First-principles data

| crystal | case | functional | remark | segregation energy from the ninth to the top atomic layer, negative if favourable [eV] | energy of the atom in the second layer relative to the ninth layer [eV] | segregation energy from the ninth to the third atomic layer (between the dimer rows), negative if favourable [eV] | segregation energy from the ninth to the third atomic layer (under a dimer row), negative if favourable [eV] | ΔE_seg (L9 → L4, trough site between dimer rows), <0 favourable [eV] | E_seg(9→4), site below a dimer row, negative = favourable [eV] |
|---|---|---|---|---|---|---|---|---|---|
| Si(001)-(2×1):H | neutral Ge atom on Si's site, surface cell area 2.36 nm² | rev-vdW-DF2//r2SCAN+rVV10 | r2SCAN+rVV10 missed its lab check | 0.08 | -0.03 | -0.04 | 0.02 | -0.04 | 0.04 |